DFT results

PbAt2 in R-3m, sheet, 1 layer by rev-vdW-DF2 → cleavage energy Ecl 0.20 J/m2
WMo2SSe5 in Cm, sheet, 1 layer by r²SCAN+D3(BJ) → cleavage energy Ecl 0.44 J/m2
InAlS3 in No. 12, sheet, number of layers: 1 by HSE06+D3 → cleavage energy Ecl 0.20 J/m2
chromium selenide bromide in No. 156, sheet, 3-layer by r²SCAN+rVV10 → cleavage energy Ecl 0.32 J/m2
ThOHCl in R-3m, sheet, 2 layers by MACE-MPA-0+D3(BJ) (machine-learned potential) → cleavage energy Ecl 0.39 J/m2
ordered In0.5Al0.5Cl3 in No. 5, sheet, 2-layer by r²SCAN+rVV10 → cleavage energy Ecl 0.19 J/m2
PtS2 in Pbca, sheet, 4 layers by SCAN+rVV10 → cleavage energy Ecl 0.34 J/m2
zirconium(IV) sulfide in No. 166, sheet, 3-layer by rVV10 → cleavage energy Ecl 0.36 J/m2
BiIn2SbTe6 in No. 6, sheet, 2-layer by r²SCAN+D3(BJ) → cleavage energy Ecl 0.33 J/m2
Hf2ZrTiS8 in Pm, sheet, 2 layers by HSE06+D3 → cleavage energy Ecl 0.27 J/m2
Sb2SeTe2 in No. 2, sheet, number of layers: 1 by MACE-MPA-0+D3(BJ) (machine-learned potential) → cleavage energy Ecl 0.47 J/m2
InPbClI2 in No. 63, sheet, number of layers: 1 by r²SCAN+rVV10 → cleavage energy Ecl 0.39 J/m2